Ti$_{2}$CoZn (P4/mmm), (110) surface, 8.5 Å slab | SOGGA | net magnetic moment: 0.2 μB/atom
Ba$_{2}$Ca$_{2}$PBiO (I4mm), neutral Va$_{\mathrm{P}}$, 35-atom host supercell | DD-r2SCANH (remark: doubtful) | net spin moment of the cell: 1 μB
TiPdP (Pnma) | PBEsol | lattice constant a: 6.233 Å | lattice constant b: 3.687 Å | lattice constant c: 7.287 Å | density: 7.347 g/cm³ | mean distance to the nearest neighbour: 2.421 Å | shortest distance between two atoms: 2.347 Å
palladium ditelluride (PdTe$_{2}$) (P$\bar{3}$m1), Be$_{\mathrm{Pd}}$, 1 in every 9 substituted | PET-MAD-S 1.6 (machine-learned potential) | substitution energy: 1.2 eV